Calculated properties

The Si_Ga–Zn_Ga center in indium gallium zinc oxide in No. 10 (Ga and Zn ordered in rows, charge 0, C1 symmetry, local vibrational mode: the 3rd highest of 4, mostly of atoms other than the defect's Si) was studied in DFT-r2SCAN, where its normalized kinetic energy distribution (KED) weight in the mode for a neighboring O atom 1.68 Å away from the defect's Si equals 0.50, its normalized kinetic energy distribution (KED) weight in the mode for a neighboring O atom 1.67 Å away from the defect's Si equals 0.23, its normalized kinetic energy distribution (KED) weight in the mode for a neighboring O atom 1.63 Å away from the defect's Si equals 0.09, its normalized kinetic energy distribution (KED) weight in the mode for a neighboring O atom 1.64 Å away from the defect's Si equals 0.09 and its KE(defect Si)/KE(mode) equals 0.06.
Within DFT-r2SCAN, the C_O–Si_Hf center in baddeleyite-type hafnium(IV) oxide (charge -2, at a 4-fold site of O, C1 symmetry, local vibrational mode: the highest of 2, mainly a stretch of O-Si) is found to have a normalized kinetic energy distribution (KED) weight in the mode for a neighboring O atom 1.67 Å away from the defect's Si of 0.74, a KE(defect Si)/KE(mode) of 0.14 and a normalized kinetic energy distribution (KED) weight in the mode for a neighboring O atom 1.79 Å away from the defect's Si of 0.03.
The N_Ge–Si_Ge center in germanium (at the measured lattice, charge +1, C3v symmetry, local vibrational mode: the 4th highest of 4, shared by the defect's N and Si) was studied in DFT-r2SCAN, where its 3rd highest kinetic energy distribution (KED) fraction among the 3 germanium atoms 2.48 Å from the defect's silicon equals 0.04, its 3rd highest kinetic energy distribution (KED) fraction among the 3 germanium atoms 2.20 Å from the defect's nitrogen equals 0.04 and its tilt of the defect Si atom's oscillation direction away from ⟨111⟩ equals 3 °.
Within DFT-r2SCAN, the Cl_C–O_i center in 4H-carborundum in No. 186 (4H polytype, charge +3, C1 symmetry, local vibrational mode: the only one, an asymmetric C-O-Si stretch) (remark: the structure may be metastable in r2SCAN) is found to have a KE(defect O)/KE(mode) of 0.55, a mode KE fraction on one C (1.43 Å from defect O) of 0.37, a mode KE fraction on one Si (1.62 Å from defect O) of 0.04 and an angle between the c axis and the displacement of the defect O atom of 71 °.
Within DFT-r2SCAN, the N_i defect in corundum (aluminum(III) oxide) (charge -1, C1 symmetry, local vibrational mode: the 2nd highest of 2) (remark: may lie within the host's longitudinal optical band) is found to have a KE(defect N)/KE(mode) of 0.58, a normalized kinetic energy distribution (KED) weight in the mode for a neighboring Al atom 1.84 Å away from the defect's N of 0.11, a normalized kinetic energy distribution (KED) weight in the mode for a neighboring Al atom 1.89 Å away from the defect's N of 0.04 and an angle between the c axis and the displacement of the defect N atom of 49 °.
Within DFT-r2SCAN, the Si_As–Si_Ga center in gallium monoarsenide (charge 0, C3v symmetry, local vibrational mode: the 4th highest of 4) (remark: may lie within the host's longitudinal optical band) is found to have a fraction of the mode's kinetic energy on one of the two Si atoms of the defect of 0.20, a proportion of the vibrational mode's kinetic energy carried by the other atom of the defect's Si pair of 0.17, a maximum kinetic energy distribution (KED) fraction among the 3 gallium atoms 2.40 Å from the defect's silicon of 0.09, a fraction of the mode's kinetic energy on a Ga atom 2.40 Å from the defect's Si atom (2nd largest fraction among 3 such atoms) of 0.09, a 3rd highest kinetic energy distribution (KED) fraction among the 3 gallium atoms 2.40 Å from the defect's silicon of 0.09 and a highest single-atom kinetic energy fraction of the mode among 3 As neighbors at 2.41 Å from the defect Si atom of 0.05.
Within DFT-r2SCAN, the Mg_Si defect in beta-trisilicon tetranitride (charge 0, Cs symmetry, local vibrational mode: the 3rd highest of 6, mostly of atoms other than the defect's Mg, in a phonon gap) is found to have a proportion of the vibrational mode's kinetic energy carried by an N neighbour 1.92 Å away from the Mg of the defect (greater share of 2 such neighbours) of 0.52, a mode kinetic energy fraction on the larger contributor of 2 nearby Si atoms of 0.09, a mode kinetic energy fraction on the smaller contributor of 2 nearby Si atoms of 0.08, a KE(defect Mg)/KE(mode) of 0.07 and a fraction of the mode's kinetic energy on an N atom 1.92 Å from the defect's Mg (smaller fraction of 2 such atoms) of 0.04.
The B_Si–Pt_Si center in elemental silicon (charge 0, Cs but nearly C3v symmetry, local vibrational mode: the highest of 2, mainly a stretch of Si-B) was studied in DFT-r2SCAN, where its KE(defect B)/KE(mode) equals 0.77, its mode KE fraction on one Si (2.05 Å from defect B) equals 0.17, its mode KE fraction on one Si (2.08 Å from defect B) equals 0.02, its mode KE fraction on one Si (2.09 Å from defect B) equals 0.02 and its tilt of the defect B atom's oscillation direction away from ⟨111⟩ equals 5 °.
Within DFT-r2SCAN, the P_Ga defect in gallium mononitride (charge +2, C3v symmetry, local vibrational mode: the 5th highest of 5, in a phonon gap) is found to have a KE(defect P)/KE(mode) of 0.30, a proportion of the vibrational mode's kinetic energy carried by an N neighbour 1.70 Å away from the P of the defect (greater share of 2 such neighbours) of 0.12, a proportion of the vibrational mode's kinetic energy carried by an N neighbour 1.69 Å away from the P of the defect (greater share of 2 such neighbours) of 0.09, a fraction of the mode's kinetic energy on an N atom 1.69 Å from the defect's P (smaller fraction of 2 such atoms) of 0.08, a fraction of the mode's kinetic energy on an N atom 1.70 Å from the defect's P (smaller fraction of 2 such atoms) of 0.08 and an angle between the c axis and the displacement of the defect P atom of 13 °.
Within DFT-r2SCAN, Al on Si's site next to C on Si's site in alpha-quartz SiO2 in P3221 (charge -1, C1 symmetry, local vibrational mode: the 5th highest of 5, in a phonon gap) is found to have a KE(defect C)/KE(mode) of 0.65, a normalized kinetic energy distribution (KED) weight in the mode for a neighboring O atom 1.43 Å away from the defect's C of 0.07, a normalized kinetic energy distribution (KED) weight in the mode for a neighboring O atom 1.41 Å away from the defect's C of 0.07, a kinetic energy fraction of the mode localized on a Si atom near the defect of 0.03, a normalized kinetic energy distribution (KED) weight in the mode for a neighboring O atom 1.32 Å away from the defect's C of 0.02 and a normalized kinetic energy distribution (KED) weight in the mode for a neighboring O atom 1.42 Å away from the defect's C of 0.02.
The H_i defect in diamond (carbon) (charge 0, D3d symmetry, local vibrational mode: the only one) was studied in DFT-r2SCAN, where its KE(defect H)/KE(mode) equals 0.98 and its tilt of the defect H atom's oscillation direction away from ⟨111⟩ equals 0 °.
The Si_Hf–v_O center in hafnon (hafnium(IV) silicate) (charge +2, Cs symmetry, local vibrational mode: the 4th highest of 5, mostly of atoms other than the defect's Si, in a phonon gap) was studied in DFT-r2SCAN, where its normalized kinetic energy distribution (KED) weight in the mode for a neighboring O atom 1.89 Å away from the defect's Si equals 0.30, its modal KE fraction (nearby Si, maximum of 4 values) equals 0.20, its highest single-atom kinetic energy fraction of the mode among 3 O neighbors at 1.83 Å from the defect Si atom equals 0.09, its kinetic energy distribution (KED) fraction for the 2nd most contributing of 3 O atoms located 1.83 Å from the defect Si equals 0.08, its fractional contribution of a nearby silicon atom to the kinetic energy of the mode (2nd highest of 4 such contributions) equals 0.07 and its fractional contribution of a nearby silicon atom to the kinetic energy of the mode (3rd highest of 4 such contributions) equals 0.07.
The v_O–H_i center in hafnium zirconate in No. 7 (polar orthorhombic phase, Hf and Zr in alternate (001) planes, charge +1, at a 3-fold site of O, C1 symmetry, local vibrational mode: the highest of 3) was studied in DFT-r2SCAN (remark: the H fills the vacancy; the structure may be metastable in r2SCAN), where its KE(defect H)/KE(mode) equals 0.97.
The C_O–W_In center in cubic diindium trioxide (charge +1, C1 symmetry, local vibrational mode: the 2nd highest of 2, mostly of atoms other than the defect's C) was studied in DFT-r2SCAN (remark: may lie within the host's longitudinal optical band), where its normalized kinetic energy distribution (KED) weight in the mode for a neighboring O atom 2.71 Å away from the defect's C equals 0.34, its mode kinetic energy fraction on the larger contributor of 2 nearby O atoms equals 0.20 and its mode kinetic energy fraction on the smaller contributor of 2 nearby O atoms equals 0.12.
Hf on Ga's site next to interstitial H in beta-Ga2O3 in C2/m (charge 0, at a 6-fold site of Ga, Cs symmetry, local vibrational mode: the 3rd highest of 3) was studied in DFT-r2SCAN, where its KE(defect H)/KE(mode) equals 0.95.
Within DFT-r2SCAN, the Cl_O–H_i center in monoclinic zirconium(IV) oxide in No. 14 (charge 0, at a 3-fold site of O, C1 symmetry, local vibrational mode: the highest of 3) is found to have a KE(defect H)/KE(mode) of 0.98.